Calculated properties

| crystal | theory | remark | formation energy (against CH4(g), NH3(g) and H2(g)) [eV] |
|---|---|---|---|
| CH₃NC(CH₂)NCH₃ adsorbate on Ru(10-11) | r2SCAN+rVV10//rev-vdW-DF2 | the same calculation in rev-vdW-DF2 missed its lab check | 2.87 |